First-principles data

DFT (r2SCAN) gives Hf₃Sc₃CoSb₂ [P6̄2m] a volume of 21.3 Å³/atom.

DFT (PBEsol) gives NiIr₃Ga₄ [Im3̄m] a ΔEf of -0.38 eV atom⁻¹.